Computed values

According to transition-state theory on HSE06-D3(BJ)//r²SCAN+rVV10 with a CCSD(T) cluster correction, the reaction Si2H6(g) → Si2H5* + H* (dissociative adsorption) at the two atoms of one dimer (bare Si and bare Si) on 2×1-reconstructed Si(001), otherwise Cl-terminated (2.36 nm² slab cell) (remark: r2SCAN+rVV10 missed its lab check on barriers) has a log10 r (r in s⁻¹ per free site), from the gas phase at 1 Torr and 400 °C of 3.6, a log10 r (r in s⁻¹ per free site), from the gas phase at 1 Torr and 600 °C of 3.1, a log10 r (r in s⁻¹ per free site), from the gas phase at 1 Torr and 800 °C of 2.9, a log10 r (r in s⁻¹ per free site), from the gas phase at 1 Torr and 1000 °C of 2.8, a log10(k/s⁻¹) from the adsorbed state at 400 °C of 9.9 and a log10(k/s⁻¹) from the adsorbed state at 600 °C of 10.5.
According to transition-state theory on HSE06-D3(BJ)//r²SCAN+rVV10, the etch step (*O)SiF3 + H2O(g) → *OH + SiF3(OH)(g) (H2O breaking the last Si-O back bond; once the site has reacted with 2 HF) on F-terminated α-cristobalite SiO2(101) (4.9 F nm⁻²) (periodic slab with a lateral area of 1.63 nm²) (remark: r2SCAN+rVV10 missed its lab check on barriers) has a log₁₀ of the barrier-crossing rate (s⁻¹ per free site) from the gas phase at 25 °C and 1 Torr of -12.2, a log₁₀ of the barrier-crossing rate (s⁻¹ per free site) from the gas phase at 250 °C and 1 Torr of -6.2, a log₁₀ of the barrier-crossing rate (s⁻¹ per free site) from the gas phase at 600 °C and 1 Torr of -2.8, a log10(k/s⁻¹) for barrier crossing from the adsorbed state at 25 °C of -9.2, a log10(k/s⁻¹) for barrier crossing from the adsorbed state at 250 °C of -0.1 and a log10(k/s⁻¹) for barrier crossing from the adsorbed state at 600 °C of 4.7.